{"formula": "ScIn₂Al₂As₅", "sg": "R3m", "xc": "r²SCAN", "theoretical band gap Eg [eV]": 0.7}
{"formula": "Pb₃HgSe₂Te₂", "sg": "Amm2", "xc": "HSE06", "formation energy [eV per atom]": -0.4}
{"formula": "Co2Ni3Pt5Cu6", "sg": "P1", "case": "P1 order with 62% unlike pairs", "xc": "HSE06", "magnetic moment per atom [μ_B/atom]": 0.5}
{"formula": "VMnCoPt", "sg": "Pmmm", "xc": "SevenNet-0 (machine-learned potential)", "remark": "doubtful: it relaxed to a cell whose proportions differ from the given one's by over 8%; without LO-TO splitting", "maximum zone-center phonon frequency (no LO-TO splitting) [cm⁻¹]": 218}